r2SCAN gives a Zn atom (bonded to 4 O; to 3 O without the defect; 3.89 Å from the defect) at interstitial H (charge -1; as H on metal; nearest metals Ga at 1.6 Å, Ga at 2.0 Å, In at 2.6 Å, Zn at 3.5 Å and Zn at 3.5 Å) in a-InGaZnO4 (cooling rate 270 K/ps) (remark: not checked against measurements; a learned potential made the glass; usually not the lowest form at this charge; without the cell's charged background, about 0.2 eV higher per unit of positive charge; with the core hole its sign may differ) a Zn 1s BE shift (initial state only) vs. mean Zn BE of the defect-free film of 0.11 eV and a Zn 1s binding energy shift in the initial-state approximation, relative to the same atom without the defect of -0.54 eV.